{"formula": "gaseous Si(nPr)Cl3", "case": "name: trichloro(propyl)silane", "xc": "ωB97X-D3(BJ)", "Si-C distance (center to ligand) [Å]": 1.843, "Si-Cl distance (center to ligand) [Å]": 2.037, "C-Si-Cl angle [degrees]": 111, "Cl-Si-Cl angle [degrees]": 108}
{"formula": "free-standing (001) slab of polar orthorhombic (Pca21) ZrO2 with 6 cation layers", "case": "polarized along c, with NH2⁻ and H⁺ bound to the positive and negative surfaces respectively, each at a coverage of 1 per 27 Å²", "xc": "HSE06 on r2SCAN+rVV10 geometries", "remark": "not checked against measurements", "surface energy (mean of both faces, relative to the crystal and free NH3 at 0 K) [J/m2]": 1.3, "energy relative to the bulk monoclinic (P21/c) phase and free NH3 at 0 K [meV per cation]": 432.2, "energy of the crystal that it was cut from relative to the bulk monoclinic (P21/c) phase [meV per cation]": 62.7}
{"formula": "tetragonal (P4mm) KNbO3(001) sandwiched between short-circuited Ir(001) electrodes", "case": "17 cation planes thick, ending in NbO2, fcc Ir strained to fit the film, abrupt single-domain model", "xc": "RPBE on r2SCAN+rVV10 geometries", "remark": "the same calculation in r2SCAN+rVV10 missed its lab check; sensitive to the k-mesh; carriers spilled into the film in r2SCAN+rVV10, so barriers and fields reflect a pinned band edge, not the interface; includes any change in the interface's bonding", "change in the electron barrier on polarization switching (pointing away from the electrode minus toward it) [eV]": 0.67}
{"formula": "a free-standing (110) film of 6 cation layers cut from polar orthorhombic (Pca21) HfO2", "case": "polar axis c, bare", "xc": "one-shot HSE06 on r2SCAN+rVV10 orbitals and geometries", "remark": "not checked against measurements; the k-mesh can miss a band edge", "ionisation energy (mean of both faces) [eV]": 6.64, "electron affinity (mean of both faces) [eV]": 1.41, "calculated band gap (counting any surface states) [eV]": 5.2}
{"formula": "gas-phase dissociative electron attachment e⁻ + AlMe2(OSiMe3) → AlMe(OSiMe3) + CH3⁻", "xc": "r2SCAN-D4//ωB97X-D3(BJ)", "remark": "not checked against measurements", "thermochemical threshold energy at 0 K [eV]": 3.38}
{"formula": "a-InGaZnO (In:Ga:Zn = 4:2:3)", "case": "H atom (neighbours Ga at 1.68 Å (which has 4 O), In at 1.94 Å (5 O); nearest O at 2.56 and 2.64 Å) at an O vacancy holding one H (charge -1; as H on metal; the missing O was bonded to 2 In and 1 Ga; nearest metals Ga at 1.7 Å, In at 2.1 Å, Zn at 2.7 Å, In at 3.4 Å and Zn at 3.5 Å)", "xc": "r2SCAN meta-GGA", "remark": "such values missed their lab check, which had only other elements; a learned potential made the glass; it may ionize in a larger cell; metals trap two of the electrons, and in HSE06 such forms are almost never as stable as charge +1; includes a lasting rearrangement of the glass", "quadrupole coupling C_Q of ²H [MHz]": 0.069, "field-gradient asymmetry η": 0.17}
{"formula": "one Sn atom on free-standing pristine hexagonal bilayer SiO2", "xc": "r2SCAN+rVV10", "remark": "not checked against measurements", "barrier to pass through the sheet from where it lands [eV]": 1.72}
{"formula": "clean NiAl(110) surface", "case": "Co atom (bonded to 7 C, and to Al of the surface) of intact adsorbed CoCp(CO)2, at a coverage of 1.08/nm²", "xc": "PBEsol ΔSCF on r2SCAN+rVV10 geometries", "remark": "its lab check passed, but had no case like this; its calibration, in a metal, may not carry over; less sure for a transition metal in a compound", "core-level Co 2p3/2 binding energy (from the Fermi level, calibrated to one measured line) [eV]": 779.09}
{"formula": "vitreous Si4O5N2", "case": "reaction Si-N + H2O → Si-OH + H-N of one molecule with one Si-N bond, minimum over the sampled bonds of this type", "xc": "r2SCAN+rVV10", "remark": "barely checked against measurements; a learned potential made the glass; probably about 0.2 eV too low, to judge by coupled cluster on molecules; the attacked bond doesn't fully break", "transition-state energy (relative to the free gas and the empty glass) [eV]": -0.03}
{"formula": "XeF2 on O-capped TiN(111), one full O layer on the next layer's N sites", "case": "associative (non-dissociative) adsorption at 1.08 nm⁻²", "xc": "r2SCAN+rVV10", "remark": "an idealized termination; at best metastable, as a reacted form is lower in r2SCAN+rVV10", "deformation energy of the surface [eV]": 0.01, "deformation energy of the adsorbate [eV]": 0.00, "interaction energy of the deformed adsorbate and surface [eV]": -0.32, "nonlocal dispersion term of the adsorption energy [eV]": -0.21, "zero-point energy change on adsorption [eV]": 0.01, "highest harmonic wavenumber of the adsorbate [cm-1]": 539}
{"formula": "loss of one H atom from adsorbed SiH4 to the Ni/Si-terminated NiSi(111) surface, leaving SiH3* and H*", "xc": "r2SCAN+rVV10//rev-vdW-DF2", "remark": "the same calculation in rev-vdW-DF2 missed its lab check; the saddle is mainly another motion than the bond's breaking", "activation barrier from the adsorbed reactant [eV]": 0.15, "energy of the transition state relative to the gas-phase reactant [eV]": -0.13}
{"formula": "Si(100)-(2×1), with one Cl on each dimer atom", "case": "etch step (*Si)2(*SiCl)Si• + Br2(g) → (*Si)2(*SiCl)SiBr + Br(g) (the dangling bond taking Br from Br2), 1.18 nm² cell", "xc": "RPBE//r2SCAN+rVV10", "remark": "not checked against measurements", "desorption energy of the gaseous product [eV]": 0.11}